DFT results

- reaction TiCl4* → TiCl3* + Cl* on Al-terminated γ-TiAl(110) precovered with 6.6 C2H5 per nm², 1.37 nm² cell: rev-vdW-DF2 (remark: this method missed its lab check on clean surfaces' barriers; the surface itself rearranges; the program warned about an electronic state; an adsorbed state may be short-lived; the saddle has no imaginary mode on a rigid slab; the layer rearranges into a higher form than its reference, and a lower one may exist; may include a further rebuilding of the surface) Ea from the adsorbed reactant 1.76 eV
- elementary step CH₃CH(CH₃)OH* ⟶ CH₃C(CH₃)OH* + H* on an Ir(111) surface precovered with hexafluoroacetylacetonate at 1.9 nm⁻², 1.61 nm² cell, hfac: hexafluoroacetylacetonate: RPBE//rev-vdW-DF2 (remark: the barrier may be too low, as DFT didn't follow the whole path; the reactant is unbound in this method, so this means little) Ea from the adsorbed reactant 0.17 eV